First-principles data

compound, space group, case, functional, remark, result
ordered Ba₀.₅Ca₀.₅BiO₂I, Amm2, -, DFT-HSE06, -, density 6.405 g/cm³; mean distance to the nearest neighbour 2.536 Å; lattice constant a 5.746 Å; lattice constant b 5.875 Å; lattice constant c 14.03 Å; mean distance from Ca to its 4 nearest neighbours 2.362 Å
NiAgPb₄, P4/mmm, -, DFT (LDA), without LO-TO splitting, top optical phonon 126 cm⁻¹
Pt5Au, P4/mmm, -1.2% biaxial strain in the (001) plane, BEEF-vdW, doubtful, energy relative to the unstrained cell 2.394 meV/atom
MgSc2CAs, P4/mmm, -, DFT-HSE06, -, lowest optical phonon at the zone centre (negative if imaginary) 108.1 cm⁻¹
Pb₄CdSTe₄, R3m, [112̄0]–[11̄00] shear strain: +2.4%, HSE12s+SOC, -, calculated smallest direct gap 0.531 eV; energy relative to the unstrained cell -1.351 meV/atom; shear stress 0.025 GPa
Ba₂SbZnN, P4/mmm, -, DFT (LDA), -, calculated band gap 0.0 eV
ScBiO3, C2/m, -, DFT-r2SCAN, -, energy of formation -2.5 eV per atom
Hf₂Ru, P4/mmm, with the lattice vectors of Ta₂Ru, GAM, -, lowest optical phonon at the zone centre (negative if imaginary) 82.81 cm⁻¹
In₄N₃As, P3m1, -, SOGGA, "doubtful: the k-mesh, or the interpolation on it, may be too coarse; without LO-TO splitting", top optical phonon 532 cm⁻¹
NbMo₃, Immm, -, mBEEF, -, volume 16 Å³ per atom
Ta₃Ru₄Cu, Pmmm, [001] axis strained uniaxially by +3%, DFT-PBEsol, -, volume 15 Å³ per atom
YSc2InN4, P4/mmm, -, DFT-r2SCAN, -, energy of formation -1.5 eV per atom
In₆LuScO₂, Fm3̄m, -, rev-vdW-DF2, -, density of states within about 0.2 eV of the Fermi level 0.785 states/eV per atom
Pb3GeS4, R-3m, -, PET-MAD-S 1.6 (machine-learned potential), -, bulk modulus 58 GPa
Sn2Te5, C2/m, -, BEEF-vdW, -, energy of formation -0.1 eV per atom
BeZn₃S₂Se₂, Pm, -, DFT-r2SCAN, -, energy of formation -0.9 eV per atom